First-principles data

At the HSE06 level, a Zn substitutional on Mg in MgO (electrically neutral) shows an on-site force constant of Zn (in any direction) of 10.1 eV/Å².